Calculated properties

According to PET-OMat-S (machine-learned potential), zinc-blende SiGe (F-43m) has a B_0 of 72 GPa.
According to MACE-MPA-0 (machine-learned potential), In2Co3Mn3N2 (Pmmm, no. 47) has a B_0 of 147 GPa.
According to DFT (PBEsol), HfZrN2 (P4/mmm, no. 123) (in the ZrTiN2 lattice) has a B_0 of 387 GPa.
At the MACE-MPA-0+D3(BJ) (machine-learned potential) level, GaAlSb2 (P-4m2) shows a B_0 of 58 GPa.